First-principles data

| crystal | space group | method | calculated band gap [eV] |
|---|---|---|---|
| SrHf2Pt2 | I4/mmm | DFT-HSE06 | 0.00 |